Computed values

| crystal | case | functional | remark | result |
|---|---|---|---|---|
| NO on GaN(0001) with 75% of top Ga sites capped by OH and 25% by H$_{2}$O | molecular adsorbate, areal density 0.95 nm⁻² | ωB97M-V//r2SCAN+rVV10 | not checked against measurements; the slab has an unscreened polarization field; the surface is metastable, as it has a lower form | adsorption energy E$_{ads}$ (negative = exothermic) -0.16 eV |
| atomic Cl adsorbed on Si-terminated TaSi2(10-12) precovered with 6.5 I per nm² | 1.53 nm² cell | r2SCAN+rVV10//rev-vdW-DF2 | the same calculation in rev-vdW-DF2 missed its lab check on clean surfaces; the surface itself rearranges; the search may have missed a lower arrangement of the layer | E$_{ads}$ (negative if bound) -2.92 eV; coverage-induced change in adsorption energy from the clean surface (positive if weaker) 0.80 eV |
| Ru(dmpd)2 adsorbed on Ru(10-15) precovered with 5.9 NH per nm² | 1.69 nm² cell, dmpd: 2,4-dimethylpentadienyl | r2SCAN+rVV10//rev-vdW-DF2 | the same calculation in rev-vdW-DF2 missed its lab check on clean surfaces; the layer rearranges into a higher form than its reference, and a lower one may exist; the search may have missed a lower arrangement of the layer | E$_{ads}$ (negative if bound) -2.19 eV |
| H$_{2}$ adsorbed on the Ir(211) surface with 2.2 preadsorbed acetylacetonate ligands per nm² | 1.82 nm² cell, acac: acetylacetonate | optB88-vdW//rev-vdW-DF2 | the same calculation in rev-vdW-DF2 missed its lab check on clean surfaces; it may split as it lands | E$_{ads}$ (negative if bound) -0.13 eV |
| CO adsorbed on bare Nb(110) | coverage 0.81 per nm², intact | r2SCAN+rVV10 in VASP | this method missed its lab check | adsorption energy E$_{ads}$ (negative = exothermic) -3.07 eV |
| HNMe2 adsorbed on AlN(0001), with three F for every four top Al atoms | coverage 1.00 per nm², intact | RPBE-D3//r2SCAN+rVV10 | not checked against measurements; the slab has an unscreened polarization field; a bond of the surface opens | adsorption energy E$_{ads}$ (negative = exothermic) -2.40 eV |
| Si(OEt)4 adsorbed on fluorinated bixbyite Y2O3(111), with 3.1 bridging F per nm² | molecular adsorbate, areal density 0.52 nm⁻² | rev-vdW-DF2//r2SCAN+rVV10 | not checked against measurements | adsorption energy E$_{ads}$ (negative = exothermic) -2.12 eV |
| Si$_{2}$Cl$_{6}$ adsorbed at 3.8 Cl nm⁻² precoverage on the Ni-terminated δ-Ni$_{2}$Si(100) surface (axes b<a<c) | 1.05 nm² surface supercell | rev-vdW-DF2 | this method missed its lab check on clean surfaces; the layer rearranges into a higher form than its reference, and a lower one may exist | E$_{ads}$ (negative if bound) -1.23 eV; coverage-induced change in adsorption energy from the clean surface (positive if weaker) -0.13 eV |
| W(CH$_{3}$)$_{6}$ on the Si-precovered (14.5 atoms nm⁻²), Si-terminated tetragonal WSi$_{2}$(112) surface | 1.24 nm² surface supercell | r2SCAN+rVV10//rev-vdW-DF2 | the same calculation in rev-vdW-DF2 missed its lab check on clean surfaces; an adsorbed state may be short-lived; the search may have missed a lower arrangement of the layer | E$_{ads}$ (negative if bound) -0.68 eV |
| Al(C2H5)3 adsorbed on Al/Rh-terminated RhAl(110) precovered with 15.8 Rh per nm² | 1.01 nm² cell | optB88-vdW//rev-vdW-DF2 | the same calculation in rev-vdW-DF2 missed its lab check on clean surfaces; an adsorbed state may be short-lived; it may split as it lands | E$_{ads}$ (negative if bound) -3.10 eV; coverage-induced change in adsorption energy from the clean surface (positive if weaker) -1.38 eV |
| dicobalt hexacarbonyl tert-butylacetylene adsorbed on Si0.5Ge0.5(100), with OH on each dimer's Si and H on its Ge, on alternate sides of the row | molecular adsorbate, areal density 0.41 nm⁻² | RPBE-D3//r2SCAN+rVV10 | not checked against measurements; one random arrangement of the alloy | adsorption energy E$_{ads}$ (negative = exothermic) -0.76 eV |
| Mo((CH3)3CN)2(N(CH3)2)2 adsorbed on Si-terminated tetragonal MoSi2(112) precovered with 4.8 Cl per nm² | 1.65 nm² surface supercell | r2SCAN+rVV10//rev-vdW-DF2 | the same calculation in rev-vdW-DF2 missed its lab check on clean surfaces; the surface itself rearranges; the layer rearranges into a higher form than its reference, and a lower one may exist | E$_{ads}$ (negative if bound) -2.29 eV |
| Zr(NEtMe)4 adsorbed on Si(100)-(2×1), with one NH2 and one H on each dimer, and every NH2 on the same side of the row | molecular adsorbate, areal density 0.42 nm⁻² | r2SCAN+rVV10 | not checked against measurements | adsorption energy E$_{ads}$ (negative = exothermic) -0.95 eV |
| CH$_{3}$NCH$_{2}$ adspecies on the Al termination of NiAl(100) | - | RPBE//rev-vdW-DF2 | the same calculation in rev-vdW-DF2 missed its lab check | E$_{ads}$ (negative if bound) -1.84 eV; formation energy relative to CH$_{4}$(g), NH$_{3}$(g) and H$_{2}$(g) 1.48 eV |
| WF6 adsorbed on bare zinc-blende ZnS(110) | coverage 0.82 per nm², intact | HSE06-D3//r2SCAN+rVV10 | the same calculation in r2SCAN+rVV10 missed its lab check | adsorption energy E$_{ads}$ (negative = exothermic) -0.43 eV |
| NF3 adsorbed on bare MgO(100) | coverage 0.71 per nm², intact | r2SCAN+rVV10 | not checked against measurements; at best metastable, as a reacted form is lower in r2SCAN+rVV10 | adsorption energy E$_{ads}$ (negative = exothermic) -0.33 eV |
| O$_{2}$* on m-ZrO$_{2}$(001) fluorinated with 7.5 bridging F per nm² | molecular adsorbate, areal density 0.93 nm⁻² | HSE06-D3//r2SCAN+rVV10 | not checked against measurements | adsorption energy E$_{ads}$ (negative = exothermic) -0.18 eV |
| SiH$_{2}$Cl$_{2}$ adsorbed on chlorinated α-Al$_{2}$O$_{3}$(0001) bearing 5.1 terminal Cl and 5.1 bridging OH per nm² | molecular adsorbate, areal density 0.73 nm⁻² | r2SCAN+rVV10 | not checked against measurements | adsorption energy E$_{ads}$ (negative = exothermic) -0.20 eV |
| RuH$_{2}$(PF$_{3}$)$_{4}$ adsorbed on the Al-terminated RuAl(100) surface pre-covered by 13.6 H nm⁻² | 1.61 nm² surface supercell | r2SCAN+rVV10//rev-vdW-DF2 | the same calculation in rev-vdW-DF2 missed its lab check on clean surfaces; an adsorbed state may be short-lived; it may split as it lands | E$_{ads}$ (negative if bound) -1.54 eV |
| adsorbed SF$_{6}$ on fluorinated bixbyite-phase In$_{2}$O$_{3}$(111) with a bridging F density of 3.4 nm⁻² | molecular adsorbate, areal density 0.56 nm⁻² | HSE06-D3//r2SCAN+rVV10 | not checked against measurements | adsorption energy E$_{ads}$ (negative = exothermic) -0.40 eV |
| adsorbed SiF$_{4}$ on an isolated S-deficient MoS$_{2}$ monolayer, one out of every 16 upper-face S atoms being absent | molecular adsorbate, areal density 0.72 nm⁻² | rev-vdW-DF2//r2SCAN+rVV10 | not checked against measurements | adsorption energy E$_{ads}$ (negative = exothermic) -0.21 eV |
| Co(Me-amd)2 adsorbed on Co/Si-terminated CoSi(100) precovered with 2.6 Me-amd per nm² | 1.56 nm² cell, Me-amd: N,N'-dimethylacetamidinate | optB88-vdW//rev-vdW-DF2 | the same calculation in rev-vdW-DF2 missed its lab check on clean surfaces; the surface itself rearranges; the layer rearranges into a higher form than its reference, and a lower one may exist | E$_{ads}$ (negative if bound) -1.37 eV; coverage-induced change in adsorption energy from the clean surface (positive if weaker) 3.53 eV |
| HCOOH on the (110) surface of molybdenum precovered with 2.7 N(CH$_{3}$)$_{2}$ species per nm² | 1.12 nm² surface supercell | rev-vdW-DF2 | this method missed its lab check on clean surfaces | E$_{ads}$ (negative if bound) -1.57 eV; coverage-induced change in adsorption energy from the clean surface (positive if weaker) 0.12 eV |
| SiMe3(NMe2) adsorbed on fluorinated hexagonal La2O3(0001), with 15.0 F per nm² | molecular adsorbate, areal density 0.83 nm⁻² | r2SCAN+rVV10 | not checked against measurements; one of several forms of this termination; the surface is metastable, as it has a lower form | adsorption energy E$_{ads}$ (negative = exothermic) -1.19 eV |
| Al(CH$_{3}$)F$_{2}$(ads) on Rh(100) | - | r2SCAN+rVV10//rev-vdW-DF2 | the same calculation in rev-vdW-DF2 missed its lab check; some starts fell apart, so it may be short-lived | E$_{ads}$ (negative if bound) -1.62 eV; formation energy w.r.t. Al(s) + CH$_{4}$(g) + HF(g) + H$_{2}$(g) -3.65 eV |
| Al(C$_{2}$H$_{5}$)Cl$_{2}$ adspecies on the Al termination of Ni$_{2}$Al$_{3}$(10$\bar{1}$1) | - | optB88-vdW//rev-vdW-DF2 | the same calculation in rev-vdW-DF2 missed its lab check | E$_{ads}$ (negative if bound) -2.51 eV; formation energy w.r.t. Al(s) + CH$_{4}$(g) + HCl(g) + H$_{2}$(g) -3.51 eV |
| Ru(EtCp)2 adsorbed on bare GaAs(110) | molecular adsorbate, areal density 0.74 nm⁻² | HSE06-D3//r2SCAN+rVV10 | the same calculation in r2SCAN+rVV10 missed its lab check | adsorption energy E$_{ads}$ (negative = exothermic) -1.08 eV |
| cyclo[CH2CH2CH2CH2CH2] adsorbed on Pt(111) | - | rev-vdW-DF2 | this method missed its lab check | E$_{ads}$ (negative if bound) -0.64 eV; ΔE$_{f}$ [CH$_{4}$(g)/H$_{2}$(g) reference] 2.82 eV |
| MeSH adsorbed on bare monoclinic HfO2(-111) | coverage 0.76 per nm², intact | HSE06-D3//r2SCAN+rVV10 | not checked against measurements; at best metastable, as a reacted form is lower in r2SCAN+rVV10 | adsorption energy E$_{ads}$ (negative = exothermic) -1.17 eV |
| SiH$_{3}$Cl on Si-terminated IrSi(011) (cell axes b < a < c) pre-covered with 8.9 Cl/nm² | 1.57 nm² surface supercell | optB88-vdW//rev-vdW-DF2 | the same calculation in rev-vdW-DF2 missed its lab check on clean surfaces | E$_{ads}$ (negative if bound) -0.34 eV |
| acetic acid adsorbed on hydroxylated tetragonal SrTiO3(001), SrO-ended, with 3.3 OH that bridge two Sr and 3.3 lattice OH per nm² | molecular adsorbate, areal density 0.83 nm⁻² | ωB97M-V//r2SCAN+rVV10 | not checked against measurements; the real surface's reconstruction is left out; the surface is metastable, as it has a lower form; at best metastable, as a reacted form is lower in r2SCAN+rVV10; a bond of the surface opens | adsorption energy E$_{ads}$ (negative = exothermic) -1.38 eV |
| Mo(CO)6 adsorbate on a clean wurtzite ZnO(10-10) slab | molecular adsorption, coverage 0.75 nm⁻² | rev-vdW-DF2//r2SCAN+rVV10 | not checked against measurements | adsorption energy E$_{ads}$ (negative = exothermic) -1.09 eV |